Computed values

Q: What does ωB97M-V//ωB97X-D3(BJ) give for the gas-phase dissociation SiBr(OMe)2⁻ → Si(OMe)2 + Br⁻ (remark: not checked against measurements)?
A: The D(0 K) is 0.93 eV.

Q: What does ωB97M-V//ωB97X-D3(BJ) give for the gas-phase dissociation Rh(allyl)2⁻ → Rh(allyl) + allyl⁻ (remark: not checked against measurements)?
A: The D(0 K) is 3.48 eV.

Q: What does ωB97M-V//ωB97X-D3(BJ) give for the gas-phase dissociation VMe4⁻ → VMe3⁻ + CH3 (remark: not checked against measurements)?
A: The D(0 K) is 2.73 eV.

Q: What does ωB97M-V//ωB97X-D3(BJ) give for the gas-phase dissociation Sn(OMe)3⁺ → Sn(OMe)2⁺ (rearranged) + OCH3 (remark: not checked against measurements)?
A: The D(0 K) is 1.86 eV.

Q: What does ωB97M-V//ωB97X-D3(BJ) give for the dissociation of Ti(OH)4⁺ into Ti(OH)3⁺ and OH in the gas phase (remark: not checked against measurements)?
A: The D(0 K) is 1.44 eV.

Task: estimate the ωB97M-V//ωB97X-D3(BJ) result for the gas-phase dissociation GeH3Et⁺ → GeH2Et + H⁺ (remark: not checked against measurements).
Answer: D(0 K) 7.64 eV

Q: What does ωB97M-V//ωB97X-D3(BJ) give for the gas-phase fragmentation of the rearranged TeO2Cl⁺ cation to TeOCl⁺ and atomic oxygen (remark: not checked against measurements)?
A: The D(0 K) is 2.08 eV.

Q: What does ωB97M-V//ωB97X-D3(BJ) give for the dissociation of TiF2(NH3)⁺ into TiF2⁺ and NH3 in the gas phase (remark: not checked against measurements)?
A: The D(0 K) is 2.61 eV.